compound & symmetry & case & method & remark & result \\
\hline
monoclinic zirconia & - & Cu dopant on a Zr site, net spin 2 μB at charge +1 and 1 μB at charge 0 & DD-r2SCAN & the same atoms are lower as another defect; the host also self-traps holes; from an extrapolated curve; such barriers missed their lab check, and real ones can be far lower & classical capture barrier from the configuration-coordinate curves (hole capture at charge 0) 0.01 eV; Marcus capture barrier (hole capture at charge 0) 0.01 eV \\
bixbyite indium oxide & - & Se dopant on an O site, net spin 1 μB at charge +1 and 0 μB at charge 0 & DD-r2SCAN & one charge is never the lowest (negative U); such barriers missed their lab check, and real ones can be far lower & classical capture barrier from the configuration-coordinate curves (electron capture at charge +1) 0.02 eV; Marcus capture barrier (electron capture at charge +1) 0.07 eV \\
rocksalt magnesium oxide & - & Re dopant on a Mg site, net spin 2 μB at charge +1 and 1 μB at charge 0 & HSE06 & the carrier changes its orbital on the way; from an extrapolated curve; such barriers missed their lab check, and real ones can be far lower & classical capture barrier from the configuration-coordinate curves (electron capture at charge +1) 0.10 eV; classical capture barrier from the configuration-coordinate curves (hole capture at charge 0) 2.35 eV \\
InGaZnO4 & P2/m & Hf on In's site next to interstitial F, with its cations ordered, on the In site with 6 O neighbours at a mean 2.19 Å, net spin 1 μB at charge +1 and 0 μB at charge 0, in a metastable form at charge +1 & HISS & one vibration describes it poorly; such barriers missed their lab check, and real ones can be far lower & classical capture barrier from the configuration-coordinate curves (electron capture at charge +1) 0.08 eV; Marcus capture barrier (electron capture at charge +1) 0.17 eV; classical capture barrier from the configuration-coordinate curves (hole capture at charge 0) 0.05 eV; Marcus capture barrier (hole capture at charge 0) 0.10 eV \\